Calculated properties

r²SCAN run on amorphous InGaZnO4 generated with a cooling rate of 3 K/ps, In atom (bonded to 5 O; 3.43 Å from the defect) at interstitial H (charge +1; as a hydroxyl; nearest metals Ga at 2.5 Å, Ga at 2.5 Å, In at 2.7 Å, In at 2.7 Å and In at 3.0 Å) (remark: such values missed their lab check, which had only other elements; a learned potential made the glass) finished: ¹¹⁵In quadrupole coupling C_Q (eQV_zz/h) = 309 MHz, asymmetry parameter η of the electric field gradient tensor = 0.24